Calculations on ZrW3N4 (Pm-3m) with PBEsol+DMFT at 600 K, paramagnetic yield a m*/m_band (DMFT) of 1.17, a linear specific-heat coefficient γ (DMFT, per f.u.) of 11.5 mJ/(mol K²), an instantaneous local moment from dynamical mean-field theory of 1.642 μ_B, a long-time μ_loc (DMFT) of 0.17 μ_B and an energy gap from paramagnetic DMFT of 0.0 eV.

Calculations on La2RuN3 (Immm) with PBEsol+DMFT at 600 K, paramagnetic yield a m*/m_band (DMFT) of 1.43, a linear specific-heat coefficient γ (DMFT, per f.u.) of 15.4 mJ/(mol K²), an instantaneous local moment from dynamical mean-field theory of 1.692 μ_B, a long-time μ_loc (DMFT) of 0.53 μ_B and an energy gap from paramagnetic DMFT of 0.0 eV.